Simulation summary

## RuAsTe (No. 14), (0 0 1) slab, t_film = 5.9 Å
HSE results
remark: doubtful: it includes the strain energy of another functional's geometry
surface formation energy: 1.10 J m-2

## InNiF6 (No. 148), (10-10) slab, t_film = 5.8 Å
GGA-PBEsol results
magnetic moment per atom: 0.23 μB/atom

## SrMg5In2 (Immm), neutral Mg-on-In antisite, 24-atom cell
optB86b-vdW results
density of states within about 0.4 eV of the Fermi energy: 0.420 states/eV per atom

## ordered Hf0.375Zr0.375Ti0.25N (No. 8)
r²SCAN results
a-axis lattice constant: 10.54 Å
lattice constant b: 3.172 Å
c lattice constant: 11.00 Å

## Y3Sc2SiTe5 (No. 12)
r²SCAN results
E_f: -1.46 eV atom⁻¹

## ordered Ga0.25Al0.75As0.75Sb0.25 (No. 38), Cd at the Al position (next to 2 As and 2 Sb), 1 of 12 replaced
PET-OMat-S (machine-learned potential) results
substitutional energy: 1.07 eV

## Cr2Ga (No. 139)
r²SCAN results
density of states within about 0.4 eV of the Fermi energy: 0.721 states/eV per atom

## Y3Co2Sn3 (No. 2)
HSE results
density of states within about 0.4 eV of the Fermi energy: 0.432 states/eV per atom

## K3LaBr6 (No. 148)
SOGGA results
calculated min. direct gap: 4.236 eV

## Mg4Pd3Cu (No. 12)
HSE results
density of states within about 0.4 eV of the Fermi energy: 0.303 states/eV per atom

## FeC6N6H8O2 (No. 12), S at the N position (next to 2 C), 1 of 12 replaced
r²SCAN results
total magnetization of the cell: 9 μB
maximum local spin moment: 3.822 μB

## Au3Cu2 (No. 139), (1 1 0) slab, t_film = 8.0 Å
BEEF-vdW results
work function φ: 5.13 eV

## CsVMo2O8 (No. 164), (10-10) slab, t_film = 14.7 Å
r²SCAN results
magnetic moment per atom: 0.17 μB/atom

## Pd13Te3 (Fd-3m), Br substituting for Te (site 2 of 2), 1 in 6
PET-OMAD-S (machine-learned potential) results
substitutional energy: 1.69 eV

## RhNiZn2 (No. 225), (1 1 0) slab, t_film = 8.2 Å
HSE results
work function φ: 4.63 eV

## La4PdAg3 (No. 123), Au at the Ag position (14-fold site), 1 of 12 replaced
GGA-PBEsol results
substitutional energy: -1.07 eV

## Na2TcI6 (No. 148), free-standing 2D crystal, 2L
vdW-DF3-opt1 results
density of states within about 0.2 eV of the Fermi energy: 1.066 states/eV per atom

## FePd3 (P63/mmc)
AM05 results
density of states within about 0.4 eV of the Fermi energy: 0.900 states/eV per atom
degree of spin polarisation around E_F: -43.08 %
maximum local spin moment: 3.209 μB
measured: FePd3 (Cu3Au type, Pm-3m): ordered moment = 2.73 μB (for Fe, 300 K, neutron diffraction and magnetization)

## Ag2Sn (I4/mmm), (100) surface, 3.6 Å film
r²SCAN results
remark: doubtful
density of states within about 0.2 eV of the Fermi energy: 0.598 states/eV per atom

## Heusler Co2FeSi, Ru at the Co position, 1 of 16 replaced
HSE results
remark: doubtful
total magnetization of the cell: 47 μB

## TaW7 (P4/mmm), Zr substituting for Ta, 1 in 4
r2SCAN+rVV10 results
substitutional energy: 0.75 eV

## Sn3PtS6Te2 (No. 8), neutral Te vacancy (next to 1 Pt and 2 Sn), 24-atom cell, chemical potentials of the pure elements
r²SCAN results
ΔE_f: 0.98 eV

## ordered Ta0.75Nb0.25Co2 (No. 44)
r²SCAN results
remark: doubtful
excess enthalpy over a mechanical mixture of P63/mmc TaCo2 and P63/mmc NbCo2: 0.825 meV atom⁻¹

## Ti5Sn2 (No. 12), Sc at the Ti position (site 1 of 3), 1 of 20 replaced
HSE results
substitutional energy: 0.01 eV